Within r²SCAN, an In atom (bonded to 5 O; to 6 O without the defect; 2.48 Å from the defect) at an O vacancy (charge 0; the missing O was bonded to 4 In; nearest metals In at 1.6 Å, In at 1.8 Å, In at 2.4 Å, In at 2.5 Å and In at 3.7 Å) in In2O3 in the amorphous phase (remark: not checked against measurements; a learned potential made the glass; with the core hole its sign may differ) is found to have an In 1s BE shift (initial state only) vs. mean In BE of the defect-free film of 0.49 eV and an In 1s binding energy shift without final-state effects, relative to the same atom in the absence of the defect of 0.22 eV.

Within r2SCAN+rVV10//rev-vdW-DF2, the reaction Ru(C2H5)Cp(CO)2(g) + 7 (CH3)2NNH2(g) → Ru(s) + 7 CH3NCH2(g) + 7 HCN(g) + 2 CO(g) + 12 H2(g) (remark: this method missed its lab check, putting depositions too far uphill) is found to have an electronic contribution to the reaction energy of 16.87 eV, a Gibbs free energy change at 200 °C for gaseous reactants and products each at 1 bar of -0.50 eV, a Gibbs free energy change at 300 °C for gaseous reactants and products each at 1 bar of -3.37 eV and a Gibbs free energy change at 400 °C for gaseous reactants and products each at 1 bar of -6.28 eV.

the protolytic elimination of HF from InF3 + N2H4 to form In(NH2NH)F2 in the gas phase was studied in ωB97M-V//ωB97X-D3(BJ), where its ΔH_rxn at 298 K equals 30.4 kJ mol⁻¹, its reaction free energy ΔG at 100 °C and 1 bar equals 30.2 kJ mol⁻¹, its reaction free energy ΔG at 200 °C and 1 bar equals 30.2 kJ mol⁻¹, its reaction free energy ΔG at 300 °C and 1 bar equals 30.1 kJ mol⁻¹ and its reaction free energy ΔG at 400 °C and 1 bar equals 29.8 kJ mol⁻¹.

CH3C(CH2)(CH3)NH2(ads) → CH3C(CH)(CH3)NH2(ads) + H(ads) on the Rh(111) surface was studied in r2SCAN+rVV10//rev-vdW-DF2 (remark: the same calculation in rev-vdW-DF2 missed its lab check; the slab's lower magnetic state isn't used), where its energy barrier for the surface reaction from the adsorbed initial state equals 0.29 eV.

Within B2GP-PLYP-D3(BJ)//ωB97X-D3(BJ), gaseous Se(NH2)2 (name: diamidoselenium) (remark: not checked against measurements; the ion is at best metastable; a dipole-bound anion wouldn't show in this basis) is found to have an EA_ad of -0.22 eV.

The removal of one surface atom as H2O(g) on rearranged OH-terminated amorphous InGaZnO4 after adsorption of 3.4 HCl/nm² (1.16 nm² cell) was studied in rev-vdW-DF2//r2SCAN+rVV10 (remark: not checked against measurements; a rebuilt layer, which a real surface needn't reach; an upper bound; one patch of a glass that a learned potential made), where its E_removal (easiest site found, any ligands from the surface) equals 0.88 eV.

Within r²SCAN, Au at a substitutional site (Au_Ge) in diamond-cubic Ge (No. 227) (net spin 1 μB at charge 0 and 0 μB at charge -1) (remark: the spin is unsure; depends on the cell's size; such energies were too low in their lab check) is found to have a vertical optical emission energy, conduction band to defect, charge 0 before capture of 0.21 eV, an optical ionization energy (vertical) for electron detrapping from charge -1 of 0.28 eV, a vertical emission energy for radiative capture of a hole by the defect in charge state -1 of 0.16 eV and a vertical hole photoionization energy of the defect in charge state 0 of 0.24 eV.

the Σ33(225)[1-10] symmetric tilt GB in fcc Cu was studied in RPBE (remark: not checked against measurements; the work of separation may be too high; may not be converged; may depend on the cell's size), where its separation work equals 2.20 J/m².